* Ru diffusion along the fcc Rh Σ3[1-10](111) STGB: DFT-r2SCAN (remark: this method missed its lab check) Q ∥ [1-10] (incl. any defect formation) 3.52 eV, Q ∥ [11-2] (incl. any defect formation) 3.52 eV